DFT results

formula  space group  case  method  remark  result
LiBa$_4$Sb$_3$O$_{12}$  Im-3m, No. 229  point defect Y$_{Ba}$, 1 in 8  r2SCAN  -  a-axis length 8.250 Å; average distance from the dopant site to its 12 nearest neighbors 2.816 Å; ΔV/V (per-atom volumes) 0.390 %
(001)-oriented ZrBi surface  P4/nmm, No. 129  12.5 Å film  r2SCAN  -  density of states N(E) averaged over approximately E$_F$ ± 0.2 eV 0.574 states/eV per atom
Ga$_4$PAs$_2$Sb  Pm, No. 6  point defect Si$_{As}$ (site 1 of 2), 1 in 8  PET-OMat-S (machine-learned potential)  -  substitutional energy 0.96 eV
ilmenite-type CuVO$_3$  R-3, No. 148  point defect Y$_{V}$, 1 in 8  r2SCAN  -  net spin magnetic moment per cell 2 Bohr magnetons; maximum local spin moment 0.411 Bohr magnetons
Sn3PtS7Te  R3m  neutral Sn vacancy, 24-atom cell  r²SCANh+SOC  -  calculated largest spacing between adjacent energy levels near the Fermi level 0.878 eV; calculated energy gap between occupied and unoccupied states 0.878 eV
famatinite (Cu$_3$SbS$_4$)  -  point defect Sn$_{S}$, 25% Sn  PBEsol  -  a-axis length 5.339 Å; c lattice constant 11.53 Å; average distance from the dopant site to its 4 nearest neighbors 2.657 Å; ΔV/V (per-atom volumes) 7.608 %
CaNbBi2O8  Cmmm  (010) surface, 3.6 Å film  HSE12  doubtful: it includes the strain energy of another functional's geometry  specific surface energy 1.11 J/m2
Sr$_2$MgSb$_2$  Cmc2$_1$, No. 36  -  HSE06  -  average volume per atom 34.2 Å^3/atom